First-principles data

compound & symmetry & case & method & result \\
\hline
Nb6SnSb & Pm-3 & - & PET-OMAD, Reuss's bound at 300 K (on a structure that the potential relaxed and DFT didn't) & Reuss bulk modulus at 300 K by a learned potential 155 GPa \\
RbPtP & P213 & - & DFT (r2SCAN) & density 7.31 g/cm³; energy above competing phases 41 meV/atom; cohesive energy 3.95 eV/atom; states at Fermi level 0.20 per eV per atom \\
ruthenium osmium silicide (Ru3OsSi4) & Im-3m & - & DFT (r2SCAN) & phonon-limited resistivity at 300 K along the best direction in r2SCAN 3.97 μΩ cm; ratio of the highest to the lowest resistivity by direction in r2SCAN 1; phonon-limited resistivity at 77 K by Ziman's formula 0.57 μΩ cm; rise of the phonon-limited resistivity with temperature at 300 K in r2SCAN 0.38 % per K; Drude lifetime of the electrons at 300 K in r2SCAN 31.7 fs; plasma energy in r2SCAN 6.23 eV \\
NaInO4H4 & P1 & - & DFT (r2SCAN) & net moment 0.00 μB/atom \\
CsTaO3 & Fd-3m & - & hybrid DFT (HSE06) & computed least direct gap 4.57 eV \\
GaAsCl & P-3m1 & - & r2SCAN+rVV10 & exfoliation energy 10.4 meV/Å² \\
yttrium tin phosphide (YSnP2) & R-3m & (0001) facet & DFT (r2SCAN) & surface energy 0.32 J/m2 \\
Na2GeS3 & Cmc21 & - & DFT (PBEsol) & net moment 0.00 μB/atom \\
LaAu2ThN2 & P4mm & - & DFT (r2SCAN) & net moment 0.00 μB/atom \\
magnesium rhodium silicide (Mg2Rh3Si) & R-3m & - & DFT (r2SCAN) & net moment 0.00 μB/atom \\
potassium molybdenum rhenium telluride (KMo2ReTe3) & P21/m & - & r2SCAN+rVV10 & highest plasma frequency of any direction 3.75 eV; difference between the highest and the lowest plasma frequency 3.37 eV \\
strontium gallium iodide (SrGa2I4) & Cmmm & - & r2SCAN+rVV10 & computed least direct gap 1.65 eV \\
calcium tin telluride (Ca3SnTe4) & I4/mmm & - & hybrid DFT (HSE06) & computed band gap 1.17 eV \\
palladium thallium selenide (Pd5TlSe) & P4/mmm & - & r2SCAN+rVV10 & energy of formation -0.15 eV/atom \\
NaInPb6 intermetallic & P-6m2 & - & isotropic Eliashberg theory in r2SCAN & superconducting temperature by isotropic Eliashberg theory in r2SCAN 5.8 K \\
lithium indium tin selenide (LiInSnSe4) & I-4 & - & r2SCAN+rVV10 & density 4.74 g/cm³; energy above competing phases 30 meV/atom; cohesive energy 3.40 eV/atom \\